Simulation summary

| compound | symmetry | system | method | remark | result |
|---|---|---|---|---|---|
| gas-phase dissociative ionization e⁻ + TiCl4(SMe2) → TiCl4 + Me2S⁺ + 2 e⁻ | - | - | PBE0-D3(BJ)//ωB97X-D3(BJ) | not checked against measurements | thermochemical onset at 0 K 9.01 eV |
| Gd,Ta-codoped polar orthorhombic Hf0.5Zr0.5O2 (Pca2₁) with 12.5% Gd and 12.5% Ta on the cation sites | - | stress-free, single Hf12Zr12Gd4Ta4O64 special quasirandom structure, collective polarization reversal through the nonpolar tetragonal intermediate | r2SCAN+rVV10 | not checked against measurements | energy barrier to polarisation reversal, ΔEb 36.6 meV per formula unit; energy offset of the reversed-polarization state from the starting state, without dopant migration -4.6 meV per formula unit; spontaneous polarisation along c, taken as half the switched charge 52.5 μC/cm² |
| amorphous In-Ga-Zn-O (In:Ga:Zn = 3:1:2) | - | In atom (bonded to 4 O; to 6 O without the defect; 2.50 Å from the defect) at interstitial H (charge +1; as a hydroxyl; nearest metals In at 2.5 Å, Zn at 2.5 Å, Zn at 2.5 Å, Ga at 2.7 Å and Ga at 3.0 Å) | LAK on r2SCAN geometries | such values missed their lab check, which had only other elements; a learned potential made the glass | C_Q (e²qQ/h) of ¹¹⁵In 122 MHz |
| CdTe | F-43m | γ-line for a rigid shift of 1/2[1-10] on the (110) plane | LDA on r2SCAN geometries | not checked against measurements | γus (normal relaxation only) 591 mJ/m² |
| MoI4 + BH3 → MoHI3 + BH2I (gas-phase ligand exchange) | - | - | CCSD(T)//ωB97X-D3(BJ) | not checked against measurements | H(products) − H(reactants) at 298 K 57.2 kJ mol⁻¹ |
| hydroxylated monoclinic HfO2(-111) surface (2.3 terminal OH/nm², 2.3 bridging OH/nm²) | - | C atom (bonded to 3 C and Ru; one of 3 alike) of intact adsorbed (2,4-dimethylpentadienyl)(ethylcyclopentadienyl)ruthenium, surface coverage 0.76 nm⁻² | HSE06 ΔSCF on r2SCAN+rVV10 geometries | its lab check passed, but had no case like this | C 1s binding energy (referenced to the vacuum level of the adsorbate-free surface, calibrated to one measured line) 290.31 eV |
| otherwise adsorbate-free Si(111)-2×2 with adatoms | - | reaction H* + H* → H2(g) (recombinative desorption) at an adatom and the nearest rest atom (Ge-H and Ge-H), surface supercell of 1.54 nm² | RPBE//r2SCAN+rVV10 | r2SCAN+rVV10 missed its lab check on barriers; its electronic state is in doubt | activation energy barrier (Ea) 1.81 eV; barrier for the back reaction of the adsorbed products 0.81 eV |
| Si(111) with a full layer of H, one on each top Si atom | - | etch step (*Si)2SiF2 + HF(g) → (*Si)SiF3 + *SiH (HF breaking the Si-Si back bond; once the site has reacted with 1 HF), cell area 1.15 nm² | HSE06-D3(BJ)//r2SCAN+rVV10 | not checked against measurements | binding energy of the reactant on the surface before reaction (negative if bound) -0.25 eV; reaction energy relative to the separated reactants -1.03 eV |